Computed values

Within DFT (LDA), cubic WV in #221 ((1,1) superlattice) is found to have a density of electronic states g(E) within roughly 0.4 eV on either side of the Fermi level of 0.785 states/eV per atom.
Within DFT (LDA), tetragonal NiFeMn in #107 (remark: doubtful) is found to have a density of electronic states g(E) within roughly 0.4 eV on either side of the Fermi level of 1.394 states/eV per atom, an electron spin polarization in an energy window around EF of -12.77 % and a max. atomic spin moment ms of 1.321 μ_B.
trigonal PdTeSe in #156 was studied in DFT-PBE, where its density of electronic states g(E) within roughly 0.4 eV on either side of the Fermi level equals 0.434 states/eV per atom.
cubic Nb3Sb in #223 was studied in DFT-PBE, where its density of electronic states g(E) within roughly 0.4 eV on either side of the Fermi level equals 0.606 states/eV per atom.
trigonal MoTiSiGe in #156 ((1,1) superlattice) was studied in DFT-PBE, where its density of electronic states g(E) within roughly 0.4 eV on either side of the Fermi level equals 0.624 states/eV per atom.
Within DFT (LDA), rhombohedral Ni3Se2 in #155 is found to have a density of electronic states g(E) within roughly 0.4 eV on either side of the Fermi level of 0.442 states/eV per atom.
Within WC, trigonal SnGaCu6 in #164 ((2,2) superlattice) is found to have a density of electronic states g(E) within roughly 0.4 eV on either side of the Fermi level of 0.286 states/eV per atom.
Within DFT (LDA), orthorhombic NbVTaCN2 in #38 ((1,1) superlattice) is found to have a density of electronic states g(E) within roughly 0.4 eV on either side of the Fermi level of 0.315 states/eV per atom.
Within PBE+D3(BJ), ZrTiSe4 in P-3m1 (1 + 1 superlattice) is found to have a density of electronic states g(E) within roughly 0.4 eV on either side of the Fermi level of 0.270 states/eV per atom.
Fe2CoNi in P4/mmm was studied in DFT-PBE, where its density of electronic states g(E) within roughly 0.4 eV on either side of the Fermi level equals 1.063 states/eV per atom, its electron spin polarization in an energy window around EF equals -46.95 % and its max. atomic spin moment ms equals 2.601 μ_B.
Within DFT-r2SCAN, CoFe in P-6m2 is found to have a density of electronic states g(E) within roughly 0.4 eV on either side of the Fermi level of 1.084 states/eV per atom and an electron spin polarization in an energy window around EF of -79.12 %.
Within DFT-PBEsol, orthorhombic ordered Cd0.5Hg0.5As2 in #17 ((2,2) superlattice) (remark: doubtful) is found to have a density of electronic states g(E) within roughly 0.4 eV on either side of the Fermi level of 0.148 states/eV per atom.